First-principles data

Ga3BN4 (Cm); a search for surface states (r²SCAN); computed in-gap extent of unoccupied surface states below the bulk CBM: 0.46 eV; computed energy by which filled surface states extend into the bandgap: 0.00 eV; computed part of the energy gap Eg taken up by surface states: 0.46 eV
LaSb3O9 (Cmcm); a search for surface states (r²SCAN) (remark: may differ on a face or cut of like energy); computed in-gap extent of unoccupied surface states below the bulk CBM: 0.22 eV; computed energy by which filled surface states extend into the bandgap: 0.73 eV; computed part of the energy gap Eg taken up by surface states: 0.96 eV
HgAu2SnSeS3 (Cm); a search for surface states (r²SCAN+rVV10) (remark: a narrow gap among heavy atoms, without spin-orbit coupling); computed in-gap extent of unoccupied surface states below the bulk CBM: 0.00 eV; computed energy by which filled surface states extend into the bandgap: 0.00 eV; computed part of the energy gap Eg taken up by surface states: 0.00 eV
CdBe2Se3 (Fdd2); a search for surface states (r²SCAN) (remark: may differ on a face or cut of like energy); computed in-gap extent of unoccupied surface states below the bulk CBM: 0.10 eV; computed energy by which filled surface states extend into the bandgap: 0.00 eV; computed part of the energy gap Eg taken up by surface states: 0.10 eV
CdAsP (I212121); a search for surface states (r²SCAN) (remark: may differ on a face or cut of like energy); computed in-gap extent of unoccupied surface states below the bulk CBM: 0.28 eV; computed energy by which filled surface states extend into the bandgap: 0.24 eV; computed part of the energy gap Eg taken up by surface states: 0.51 eV
CuZn2GaS4 (I-42m); a search for surface states (r²SCAN) (remark: may differ on a face or cut of like energy); computed in-gap extent of unoccupied surface states below the bulk CBM: 0.00 eV; computed energy by which filled surface states extend into the bandgap: 0.00 eV; computed part of the energy gap Eg taken up by surface states: 0.00 eV
Th2AsON (P3m1); a search for surface states (r²SCAN) (remark: a learned potential puts a cut that couldn't be used 0.34 J/m² lower); computed in-gap extent of unoccupied surface states below the bulk CBM: 0.00 eV; computed energy by which filled surface states extend into the bandgap: 0.15 eV; computed part of the energy gap Eg taken up by surface states: 0.15 eV
CdSiN2 (Pna21); a search for surface states (r²SCAN); computed in-gap extent of unoccupied surface states below the bulk CBM: 0.18 eV; computed energy by which filled surface states extend into the bandgap: 0.30 eV; computed part of the energy gap Eg taken up by surface states: 0.49 eV